DFT results

Crystal, Symmetry, Case, Method, Result
LaO2 (010) surface, Immm, t_film = 13.2 Å, HSE12+SOC, electron affinity 0.85 eV
Ag2SiTe3, Cmc2_1, -, DFT-PBEsol, electron effective mass 0.07 m0
Ta8Ni, I4/mmm, -, PET-OMat-S (machine-learned potential), E_f -0.04 eV per atom
NbRu2Al, Fm-3m, "Au substituting for Al, 1 in 8", DFT-PBEsol, ΔE_sub 2.69 eV